O3-NaScO2; PBEsol; Debye characteristic temperature from elastic data: 668.3 K
AuAgSn4 (space group P2/m); PBEsol; Debye characteristic temperature from elastic data: 92.78 K
NaReCl6 (space group R-3); PBEsol; Debye characteristic temperature from elastic data: 104.7 K
MgCu2SiO3Se (space group Cm); PBEsol; Debye characteristic temperature from elastic data: 289.4 K
SrMg2Pt (space group R3m); PBEsol; Debye characteristic temperature from elastic data: 195.7 K
Hf4NbWAl6 (space group C2/m); HSE06; Debye characteristic temperature from elastic data: 353.3 K
zinc metatitanate (ZnTiO3) (space group Cmc2_1); rigid-ion Morse (force field) (remark: doubtful: it relaxed to a cell whose proportions differ from the given one's by over 8%); Debye characteristic temperature from elastic data: 621.4 K
ScPtPd2 (space group P4/mmm); HSE06; Debye characteristic temperature from elastic data: 328.6 K
Sr2AsCl (space group R-3m); PBEsol; Debye characteristic temperature from elastic data: 232.5 K
LaLiSTe (space group R-3m); PBEsol; Debye characteristic temperature from elastic data: 229.1 K
Mg2Zr3O8 (space group C2/m); PBEsol; Debye characteristic temperature from elastic data: 440.9 K
SrCdOTe (space group P6_3mc); HSE06; Debye characteristic temperature from elastic data: 219.3 K